Calculated properties

Within HISS, V_Si near the SiO₂/4H-SiC(11-20) interface (in 4H-SiC, 3.8 Å from interface 1, site coordinated by 4 C) (remark: one site in one model; the same calculation in HSE06 missed its lab check) is found to have a Fermi level above the 4H-SiC VBM at which charge states -1 and -2 have equal formation energy of 2.85 eV and a Fermi level above the 4H-SiC VBM at which charge states -2 and -3 have equal formation energy of 3.33 eV.